First-principles data

r²SCAN+rVV10 run on (CH3)3SiN(CH3)2 adsorbed on clean NiO(100), non-dissociative adsorption, θ = 0.73 nm⁻² (remark: no Hubbard U) finished: shortest adsorbate–surface N–Ni distance = 2.20 Å, maximum adsorption-induced Si–N bond length change = 0.061 Å, maximum adsorption-induced C–N bond length change = 0.027 Å
PBEsol ΔSCF on r²SCAN+rVV10 geometries run on adsorbate-free Pd(111), N atom (bonded to 2 C and Hf, and to Pd of the surface; one of 2 alike) of intact adsorbed Hf(NMe2)4, 0.95 nm⁻² coverage (remark: not checked against measurements) finished: N 1s core-level shift relative to N bonded to 2 C and Hf in gas-phase Hf(NMe2)4 (adsorbate-free surface's work function added) = 0.19 eV
DD-r²SCAN run on HfZrO4 (space group Pc), vacancy of O next to a vacancy of O, on the O site with 2 Hf + 2 Zr neighbours at a mean 2.19 Å and the O site with 2 Hf + 2 Zr neighbours at a mean 2.19 Å, net spin 1 μB at charge -1 and 0 μB at charge -2, in a metastable form at charge -2 (remark: one charge is never the lowest (negative U); such values missed their lab check) finished: vertical optical emission energy, conduction band to defect, charge -1 before capture = 0.12 eV, Franck-Condon photoionization energy for electron release from charge -2 = 1.42 eV
GGA-PBEsol run on 4H-silicon carbide, Si-site Cu (Cu_Si), 4H, hexagonal Si site, charge state -2, 1 unpaired electron (remark: rough, as its electronic state depends on the k-points; sensitive to a small gap between the defect's levels) finished: smallest eigenvalue of the on-site force-constant matrix of Cu = 8.1 eV/Å², intermediate principal on-site spring constant k_mid of copper = 10.9 eV/Å², Cu self-force constant along the stiffest principal axis = 11.3 eV/Å²